DFT results

AlB2-type ScB2 (space group P6/mmm); r²SCAN; ratio of the density of states at the Fermi level to its mean on the emptier side: 1.404; mean density of states on the emptier side: 0.20 per eV per atom
inverse Heusler Fe2CoGa, (210) face; r²SCAN; surface energy: 2.1 J/m²
Mg3ZnS4 (space group P-43m), (331) surface; r²SCAN; surface energy: 0.8 J/m²
aluminium selenate (space group R-3, No. 148); r²SCAN; bulk modulus: 61 GPa